DFT-r2SCAN gives AgPu(SO4)2 [C2/m] a distance to the next valence band of its spin of 0.16 eV and a distance to the valence top of the other spin of 1.37 eV.

r²SCAN+rVV10 predicts that monoclinic Bi₃Ca₃Rh [C2/m, No. 12] has a field gradient Vzz (Rh) of 4.42 ×10²¹ V/m² and a field gradient's asymmetry (Rh) of 0.11.

DFT-r2SCAN predicts that LaAgIn6 [P4/mmm] has an electrons per atom (filled shells, In 5s) of 1.1, a band centre from the Fermi level (filled shells, In 5s) of -6.07 eV, an electrons per atom (filled shells, In 5p) of 2.1 and a band centre from the Fermi level (filled shells, In 5p) of -3.31 eV.

DFT-r2SCAN gives orthorhombic CoPd₃Y₄ [Pmm2, No. 25] a shear modulus of 27.6 GPa, a Young's modulus of 74.2 GPa, a Poisson ratio of 0.35, a density of 6.97 g/cm³, a hydrostatic bulk modulus of 79.8 GPa and a universal anisotropy index of 0.68.